First-principles data

crystal & symmetry & functional & result \\
\hline
Zr$_{6}$OS & #148 & DFT (r2SCAN) & ρλ along the worst axis 35.9 ×10⁻¹⁶ Ω m² \\
Rb2AuBr2Cl2 & P-1 & r2SCAN+rVV10 & DOS effective mass m$_{d}$* of the conduction band 12 m_0; conduction-band effective DOS at 300 K 1.1e+21 per cm³; ΔE to next CB (same spin) 1.94 eV; effective hole mass 6.9 m_0; effective hole mass for density of states calculations 14 m_0; effective density of states in the valence band at 300 K 1.3e+21 per cm³ \\